First-principles data

crystal; symmetry; system; functional; remark; result
V3Rh7; -; (100) film, about 13 Å thick ({110} on the underlying cubic axes); HSE; -; density of states within about 0.2 eV of the Fermi energy 0.558 states/eV per atom
(10-10) trigonal MgPd3Cu2 surface; P-3m1; 11.1 Å film; HSE; -; density of states within about 0.2 eV of the Fermi energy 0.187 states/eV per atom
orthorhombic HfTi2Sb; Cmcm; -; r²SCAN+SOC; -; density of states within about 0.2 eV of the Fermi energy 0.729 states/eV per atom
(1 0 1) tetragonal Pt2AgGa2 surface; P4/mbm; 10.5 Å film; HSE; -; density of states within about 0.2 eV of the Fermi energy 0.274 states/eV per atom
Ta2WMo6; -; slab model of the (100) surface, about 12 Å thick (on the ordered crystal's own axes), with Ti for the outermost Mo; HISS+SOC; -; density of states within about 0.2 eV of the Fermi energy 0.495 states/eV per atom
(0 1 0) monoclinic Au3O4 surface; P21/c; 13.6 Å film; r²SCAN+rVV10; -; density of states within about 0.2 eV of the Fermi energy 0.593 states/eV per atom
(1 0 0) tetragonal TiPd5Cu2 surface; I4/mmm; 9.8 Å film; r²SCAN+SOC; -; density of states within about 0.2 eV of the Fermi energy 0.333 states/eV per atom
(0 0 1) monoclinic In2Al surface; C2/c; 11.1 Å film; r²SCAN; doubtful; density of states within about 0.2 eV of the Fermi energy 0.461 states/eV per atom
(0 1 0) monoclinic Sr3Ir2Ga4 surface; C2/m; 6.7 Å film; r²SCAN; -; density of states within about 0.2 eV of the Fermi energy 0.476 states/eV per atom
Ba2Sr2Zn; -; slab model of the (001) surface, about 13 Å thick (on the ordered crystal's own axes), with Ca for the outermost Sr; HSE; -; density of states within about 0.2 eV of the Fermi energy 1.130 states/eV per atom
(10-10) hexagonal Ti2PtAl3 surface; P63/mmc; 8.9 Å film; GGA-PBEsol; -; "density of states within about 0.2 eV of the Fermi energy 0.931 states/eV per atom; spin polarization around the Fermi energy -13.06 %; largest local spin magnetic moment μ_spin 0.445 μ_B"
cubic Sr2PdAg; Fm-3m; -; HISS; -; "density of states within about 0.2 eV of the Fermi energy 0.426 states/eV per atom; Fermi velocity averaged over the Fermi surface 7.437 10⁵ m/s"